First-principles data

initially bare Cu(100), then modified (added Cl: 7.9 per nm²), recoil ejection of CuCl from the surface, kick along the outward normal to the group CuCl as a whole with ligands that it shared with its neighbours, which has 8 Cu-Cu, 1 Cu-Cl and 3 Cl-Cu bonds to the surface and whose Cu lies 1.66 Å below the highest atom, 1.01 nm² cell at 0 K
functional: r²SCAN molecular dynamics
remark: not checked against measurements
residual outward E<sub>trans</sub> of escaped CuCl (est., E<sub>recoil</sub> = 6.533 eV): 0.51 eV
residual outward E<sub>trans</sub> of escaped CuCl (est., E<sub>recoil</sub> = 6.673 eV): 0.85 eV